Computed values

Q: What does RPBE on rescaled rev-vdW-DF2 geometries give for a layer of atomic O on the Si-terminated C54-TiSi2(111) surface (axes a < b < c, 10.3 O atoms/nm²) (remark: the same calculation in rev-vdW-DF2 missed its lab check on pure metals; the clean surface is partly reconstructed; metastable, as a structure with one of the layer's atoms under the surface lies lower)?
A: The mean adsorption energy per O atom (O taken from gaseous H2O minus H2, negative if exothermic) is -0.88 eV.